Simulation summary

When TaCs2Br2Cl4 (space group #139) is calculated with r²SCAN+rVV10, the centroid of the occupied Cl 3p PDOS (E_VBM = 0) is -4.67 eV. We ran r²SCAN+rVV10 on LiClO2 (space group #138) and found that its ΔEf is -0.85 eV atom⁻¹. When Cd6NaF12 (space group #148) is calculated with r²SCAN, the reflectance at 450 nm is 1 %, the reflectance at 550 nm is 0.0 %, the reflectance at 633 nm is 3 % and the reflectance at 650 nm is 4 %. We ran HSE on WK2O4 (space group #12) and found that its computed energy gap is 6.20 eV. We ran r²SCAN on SnGaAg (space group #44) and found that its minimum gallium–tin bond distance d_min is 2.75 Å, its closest Ag–Ag contact distance is 2.79 Å and its minimum silver–gallium bond distance d_min is 2.79 Å. When Ga3Ni4Sr2Ge (space group #115) is calculated with r²SCAN, the reflectance at 450 nm is 49 %, the reflectance at 550 nm is 61 %, the reflectance at 633 nm is 66 % and the reflectance at 650 nm is 66 %. When TaNa2FrSe4 (space group #121) is calculated with r²SCAN+rVV10, the valence-band hole effective mass within the ab plane is 1.9 m_0 and the effective hole mass along the crystallographic c axis is 2.5 m_0. When ReKRb4O6 (space group #12) is calculated with r²SCAN, the atomic volume is 18.4 Å3/atom.